CsAsH(010) surface in C2/m, thickness t = 14.1 Å by PET-OMAD-S (machine-learned potential) → surface energy 0.33 J/m2
AgFr2F6 in Fm-3m by HSE (remark: doubtful: the average over energy may be far from the value at the Fermi level itself, and can even change the other way) → D(E) averaged from about 0.4 eV below to about 0.4 eV above E_F 0.601 states/eV per atom
Sn3InAu2 in P-6m2, antimony-for-tin substitution (SbSn) (site 4 of 4), sublattice concentration 1/18 by rMS-RPBEl (remark: doubtful: it includes the strain energy of another functional's geometry) → energy of substitution 0.20 eV
Li2MnTeO6 in C2 by RS-DDH → theoretical widest gap in the density of states around E_F 4.190 eV, theoretical E_gap (HOMO-LUMO) 4.190 eV, highest spin moment of any atom 2.919 μB
CoAuSn4 in P4/mmm by r²SCAN → D(E) averaged from about 0.2 eV below to about 0.2 eV above E_F 0.436 states/eV per atom
Pt3W(100) surface in Pmmn, thickness t = 4.5 Å by MACE-MPA-0 (machine-learned potential) → surface energy 1.80 J/m2
CdFrCl3 in P63/mmc, sulfur-for-chlorine substitution (SCl), sublattice concentration 1/18 by r²SCAN → lattice parameter a 7.484 Å, unit cell dimension c 6.509 Å, avg. dopant–NN distance (2 neighbors) 2.613 Å, change in average atomic volume 0.432 %
LN-type TiZnO3, iron-for-titanium substitution (FeTi), sublattice concentration 1/8 by r²SCAN → lattice parameter a 5.085 Å, unit cell dimension c 13.71 Å, avg. dopant–NN distance (3 neighbors) 1.871 Å, change in average atomic volume -0.661 %
CuFr2F5 in P4/mmm, oxygen-for-fluorine substitution (OF) (5-fold site), dopant: O, 5% by HSE (remark: doubtful: the cells may differ in a second way, such as a distortion that only some of them made, so their differences needn't come from the stated change) → total spin magnetic moment of the cell 5 μB, highest spin moment of any atom 1.195 μB
CsBH4 in F-43m, (001) surface, 10.8 Å film by DFT-LDA → theoretical bandgap energy 5.22 eV
CoPtCu2 in I4/mmm, (100) surface, 3.6 Å film by MS-B86bl (remark: doubtful: it includes the strain energy of another functional's geometry) → surface energy 1.81 J/m2
SnInI3 in R-3, neutral missing tin atom (VSn), 30 atoms per supercell by HLE17 → theoretical widest gap in the density of states around E_F 1.429 eV, theoretical E_gap (HOMO-LUMO) 0.901 eV
Hf3S2SeTe3, neutral S vacancy in a sheet, 36-atom cell by DFT-LDA → highest spin moment of any atom 0.000 μB
Al3Au2IrHf3(10-10) surface in P-62m, thickness t = 5.8 Å by r²SCAN → vacuum work function 3.59 eV
2H-MoS2 in P63/mmc, Gd substituting for Mo, 1 in 8 by RS-DDH (remark: doubtful) → total spin magnetic moment of the cell 9.5 μB, highest spin moment of any atom 6.963 μB
AlBiV2O8 in P-1 by GGA-PBEsol (remark: doubtful) → average electron effective mass 1.90 mₑ
Mg2GeO4 in Fd-3m, Ag substituting for Mg, 1 in 16 by TM (remark: doubtful: it includes the strain energy of another functional's geometry) → energy of substitution 6.92 eV
NiLaN in P42/mmc, palladium-for-nickel substitution (PdNi), dopant: Pd, 25% by N12-SX → D(E) averaged from about 0.4 eV below to about 0.4 eV above E_F 0.148 states/eV per atom
Sn4Si3Ge5 in Cm by BEEF-vdW (remark: doubtful: it includes the strain energy of another functional's geometry) → heat of formation 0.13 eV per atom
Sn4CuNiCa2(010) surface in Amm2, thickness t = 8.7 Å by PET-OMat-S (machine-learned potential) → surface energy 0.59 J/m2
L12 Pd3Ti in Pm-3m, copper-for-titanium substitution (CuTi), sublattice concentration 1/8 by r²SCAN → energy of substitution 1.55 eV
Rh4Ni5 in I4/mmm by GGA-PBEsol → bulk modulus 247 GPa
ZrTi2Pt9 in P4/mmm, Ta substituting for Ti, 1 in 4 by SCAN+rVV10 (remark: doubtful: it includes the strain energy of another functional's geometry) → energy of substitution 1.36 eV
In3Al2As5 in I-4m2, neutral As vacancy (next to 4 In), 30-atom cell by r²SCAN → mean outward NN displacement Δr around the defect -0.293 Å, max. displacement of host atoms 0.481 Å